DFT results

Calculations on AuS2O6F2 (P-1) with r²SCAN+rVV10 yield an Au-site μ_spin magnitude (incl. SOC) of 0.53 μB.
Calculations on Ba2ScNpO6 (Fm-3m) with r²SCAN yield a Np-site μ_spin magnitude (incl. SOC) of 1.67 μB.
Calculations on Sr2ScPuO6 (P21/c) with r²SCAN yield a Pu-site μ_spin magnitude (incl. SOC) of 2.54 μB and a net μ_spin (SOC) of 2.83 μB per formula unit.
Calculations on K3Sr2USe6 (C2/m) with r²SCAN+rVV10 yield a U-site μ_spin magnitude (incl. SOC) of 1.22 μB.
With r²SCAN+U, we obtain for RaLa2Cr2TiO9 (Cmmm) a Cr-site μ_spin magnitude (incl. SOC) of 2.34 μB.
Calculations on PbMnPaO6 (C2) with r²SCAN yield a Mn-site μ_spin magnitude (incl. SOC) of 3.26 μB.
With r²SCAN, we obtain for FeRuIrGe (F-43m) a Fe-site μ_spin magnitude (incl. SOC) of 3.33 μB, a Ru-site μ_spin magnitude (incl. SOC) of 0.77 μB, an Ir-site μ_spin magnitude (incl. SOC) of 0.46 μB and a net μ_spin (SOC) of 4.59 μB per formula unit.
Calculations on RaCuP2O7 (P-1) with r²SCAN+U yield a Cu-site μ_spin magnitude (incl. SOC) of 0.75 μB.
With r²SCAN, we obtain for Fe2Am2O3Se2 (I4/mmm) a Fe-site μ_spin magnitude (incl. SOC) of 3.31 μB, an Am-site μ_spin magnitude (incl. SOC) of 5.26 μB, a Se-site μ_spin magnitude (incl. SOC) of 0.19 μB and a net μ_spin (SOC) of 3.69 μB per formula unit.
With r²SCAN, we obtain for Sc8CoSn2 (Immm) a Co-site μ_spin magnitude (incl. SOC) of 1.08 μB and a net μ_spin (SOC) of 3.60 μB per formula unit.
With r²SCAN, we obtain for KTl4Np3O12 (Im-3m) a Np-site μ_spin magnitude (incl. SOC) of 0.55 μB.
Calculations on K3Ac2PuO6 (C2/m) with r²SCAN+U yield a Pu-site μ_spin magnitude (incl. SOC) of 4.28 μB.